Task: estimate the optB88-vdW//rev-vdW-DF2 result for the reaction Cu(Me-amd)* → Cu* + Me-amd* on Al/Cu-terminated η2-CuAl(001) (axes b < c < a) (Me-amd: N,N'-dimethylacetamidinate) (remark: the same calculation in rev-vdW-DF2 missed its lab check).
Answer: activation energy from the adsorbed reactant 0.37 eV and energy of the activated complex relative to the reactant in the gas phase -4.23 eV

Q: What does r2SCAN+rVV10 with HSE06 band edges give for a Bi-for-Mg substitution (Bi(Mg)) in ordered Mg0.75Cd0.25Te (P-43m) (an ordered alloy, with the pure elements as reservoirs) (remark: not checked against measurements)?
A: The formation energy (EF = Eg/2) is 2.62 eV and the thermodynamically stable charge state at EF = E_VBM + Eg/2 is 1 e.

Q: What does transition-state theory with Eckart tunneling on ωB97M-V//ωB97X-D3(BJ) give for the gas-phase formation of Nb(CH3S)F4 and HF from NbF5 and CH3SH by protonolysis (remark: this method missed its lab check on rates)?
A: The base-10 logarithm of the high-pressure-limit probability of reaction per collision at 100 °C is -10.2, the base-10 logarithm of the high-pressure-limit probability of reaction per collision at 200 °C is -9.1, the base-10 logarithm of the high-pressure-limit probability of reaction per collision at 300 °C is -8.3 and the base-10 logarithm of the high-pressure-limit probability of reaction per collision at 400 °C is -7.7.

Q: What does r2SCAN+rVV10 on rev-vdW-DF2 geometries give for an ordered monolayer of the phosphonic acid C18H39O3P (R-PO(OH)2 → RPO3H* + ½ H2, R = octadecyl) on clean nickel (111) surface (3.21 molecules per nm², 1 per cell) (remark: not checked against measurements; uncertain by about 0.2 μB)?
A: The Δμ_spin of the ferromagnetic slab (coated − uncoated) is 0.1 μB per molecule.